Calculations on FeS2 (C2/m) with r2SCAN yield a NN S–S separation of 2.18 Å and a closest Fe–S contact distance of 2.19 Å.

Calculations on Ca2PdAu (Fm-3m) with r2SCAN yield a closest Ca–Au contact distance of 3.08 Å and a closest Ca–Pd contact distance of 3.08 Å.

Calculations on Er3Ru2Ge3 (Cmcm) with r2SCAN yield a closest Ru–Ge contact distance of 2.42 Å and a closest Er–Ge contact distance of 2.91 Å.

With r²SCAN+rVV10, we obtain for Tl₃LiS₂ (C2/m, No. 12) a closest Li–S contact distance of 2.44 Å and a closest Tl–S contact distance of 2.87 Å.